Simulation summary

When the C<sub>O</sub>-Y<sub>Al</sub> associate in sapphire (Al<sub>2</sub>O<sub>3</sub>) (charge state +3, total spin 1/2, approximate point group C1) is calculated with PBEsol on HSE06 geometries, the net spin on all the Al atoms is 0.08 electrons, the net spin on all the C atoms is 0.56 electrons, the net spin on all the O atoms is 0.31 electrons and the net spin on all the Y atoms is 0.04 electrons.

We ran r2SCAN on HSE06 geometries on the Ca<sub>Al</sub>-H<sub>i</sub> associate in wurtzite AlN (P6<sub>3</sub>mc) (charge state +1, total spin 1/2, approximate point group C1) and found that its net spin on all the Al atoms is 0.00 electrons, its net spin on all the Ca atoms is 0.05 electrons, its net spin on all the H atoms is 0.00 electrons and its net spin on all the N atoms is 0.95 electrons.